We ran r²SCAN+rVV10 on Pt3Cu in I4/mmm and found that its E_f is -0.09 eV/atom. We ran r2SCAN meta-GGA on NaGeO6I in P312 ((0001) in-plane biaxial strain of -3%, no out-of-plane cell relaxation) and found that its strain energy is 26.27 meV/atom and its mean in-plane normal stress in the tension-positive convention is -11.95 GPa.